Calculated properties

## rhombohedral Cd$_{12}$Zn$_{4}$TeSe$_{15}$ in R3m, No. 160
r²SCAN+rVV10 results
atomic volume: 27.1 A^3/atom

## hexagonal WCo in P6$_{3}$/mmc, No. 194, (10-13) surface plane, non-spin-polarized
PBEsol results
surface energy σ: 3.53 J/m2

## hexagonal Mn$_{5}$Ge$_{3}$ in P6$_{3}$/mcm, No. 193, (10-12) surface plane
r2SCAN results
energy of oxygen adsorption with the regularized-restored SCAN (r²SCAN) functional: -0.59 eV
energy of nitrogen adsorption with the regularized-restored SCAN (r²SCAN) functional: -0.08 eV
r2SCAN adsorption energy of N relative to that of O: 0.509 eV

## InAl3As4 in P-43m, (331) surface
r2SCAN results
remark: may be polar
surface energy σ: 0.95 J/m2

## tetragonal TmCoSi in P4/nmm, No. 129
a learned potential, on slabs that it relaxed and DFT didn't results
area-weighted surface energy of the Wulff shape (MLIP-relaxed slabs, no DFT relaxation): 1.59 J/m2
Wulff area fraction of the main facet family from slabs relaxed with a machine-learning potential but not with DFT: 36 %
equilibrium crystal shape (ECS) flatness (slabs relaxed by ML potential, not DFT): 1.649
elongation of the equilibrium crystal shape from slabs relaxed with a machine-learned potential rather than DFT: 1
sphericity of the equilibrium crystal shape from slabs relaxed with a machine-learning potential rather than DFT: 0.90

## hexagonal TbNi3Cu2(21-31) in P6/mmm, no spin
r2SCAN results
surface energy σ: 1.95 J/m2

## tetragonal TiPt$_{2}$Cu in I4/mmm, No. 139, (1 1 2) surface plane
r2SCAN results
work function φ: 4.83 eV

## NiMo6Te8 in P1
r²SCAN+rVV10 results
magnetic moment per atom: 0.00 μB/atom

## orthorhombic SrCaMgP$_{2}$ in Cmc2$_{1}$, No. 36
HSE06 results
computed minimum vertical gap between the valence and conduction bands: 2.28 eV
computed electronic band gap E$_{g}$ with SOC included: 2.09 eV

## orthorhombic perovskite BaZrS$_{3}$, Na interstitial defect
the study of a defect (r²SCAN, against HSE06's band edges) results
defect formation energy at mid-gap under the most favorable growth conditions: 0.34 eV
formation energy of interstitial Na at mid-gap, referenced to elemental Na: -0.90 eV

## cubic Sc$_{6}$Rh$_{7}$Al$_{16}$ in Fm-3m, No. 225
r²SCAN+rVV10 results
compression modulus: 141 GPa

## rhombohedral Sr$_{2}$ZnAl in R3m, No. 160
rev-vdW-DF2 results
magnetic moment per atom: 0.00 μB/atom

## Ga2Hf5N3 in R-3m, (10-11) surface
r2SCAN results
surface energy σ: 1.93 J/m2

## cubic Fe$_{7}$PtN$_{2}$ in Fm-3m, No. 225
r2SCAN results
E$_{f}$: -0.14 eV per atom

## triclinic Ag$_{2}$HgSiTe$_{3}$Se in P1, No. 1
r²SCAN+rVV10 results
magnetic moment per atom: 0.00 μB/atom

## tetragonal Tl$_{2}$SnSb in P4mm, No. 99, (1 1 0) surface plane
r2SCAN results
work function φ: 3.94 eV

## rhombohedral MgIn$_{2}$N$_{2}$ in R-3m, No. 166, Na interstitial defect
a hydrogen-like model (on r²SCAN's band mass) results
remark: a hydrogen-like estimate
donor CTL below the CB minimum: 0.00 eV
energy separation between the deepest defect level and the nearest band edge: 0.00 eV

## rhombohedral SrEuO$_{2}$ in R-3m, No. 166
r2SCAN results
remark: the magnetic order is undecided
highest magnetic moment on any atom: 6.66 μB
μ_0M_s: 1.22 T
modulus of the electron spin polarization P(E$_{F}$): 89 %
energy advantage of parallel spin alignment over the best alternative arrangement: 2 meV per magnetic atom

## tetragonal CuCd$_{2}$AlTe$_{4}$ in I-42m, No. 121
r²SCAN+rVV10 results
compression modulus: 50 GPa

## cubic LuRh$_{2}$Tl in Fm-3m, No. 225
r2SCAN results
density ρ: 13.71 g/cm^3
decomposition energy ΔE$_{d}$ (compound minus competing phases): 20 meV per atom
cohesion energy: 4.95 eV per atom
Fermi-level density of states: 0.24 per eV per atom

## GaGeO3 in P-31m
HSE06 results
atomic volume: 12.4 A^3/atom

## monoclinic Cu$_{2}$CdGeSe$_{3}$S in Cm, No. 8, (0 1 0) surface plane
r2SCAN results
remark: on (010), C next to Cd and Cu, H to Se
r²SCAN co-adsorption energy of adjacent CH$_{4}$ fragments: 1.00 eV

## GaAlAsP in R3m, Cu on Al's site
the study of a defect (r²SCAN, against HSE06's band edges, with one trapped carrier's self-interaction removed) results
defect formation energy at mid-gap under the most favorable growth conditions: 1.00 eV

## tetragonal Pr$_{3}$Si$_{2}$ in P4/mbm, No. 127
r2SCAN results
E$_{f}$: -0.69 eV per atom

## orthorhombic LaGe in Pnma, No. 62, (0 0 1) surface plane
RPBE results
ΔE_H (RPBE): -0.299 eV
DFT-RPBE CO adsorption energy: -0.85 eV
energy of adsorption of H minus that of CO using the Hammer–Hansen–Nørskov revised PBE (RPBE) functional: 0.55 eV

## CeRu2B in Pnma
r2SCAN results
G: 58 GPa
Young's modulus E: 153 GPa

## tetragonal CdInAlS$_{4}$ in I-4, No. 82, (1 1 0) surface plane
r²SCAN+rVV10 results
remark: perhaps lowered by a distortion
surface energy σ: 0.65 J/m2

## tetragonal LaGa$_{2}$Al$_{2}$ in I4/mmm, No. 139
r2SCAN results
E$_{f}$: -0.55 eV per atom

## MoTeSe in P-3m1, neutral Mo vacancy
r²SCAN+rVV10 results
net moment change per monovacancy (ΔM$_{vac}$): 4 μB

## FePd8 in I4/mmm
r2SCAN results
magnetic moment per atom: 0.70 μB/atom

## Ba3Tl2 in I4/mmm
rev-vdW-DF2 results
magnetic moment per atom: 0.00 μB/atom

## defect pyrochlore KNbO$_{3}$
r2SCAN results
self-trapping energy E$_{ST}$ for electrons: 0.21 eV
separation between the self-trapped electron level and the bottom of the conduction band: 0.78 eV
depth of the self-trapped electron level on Nb: 0.78 eV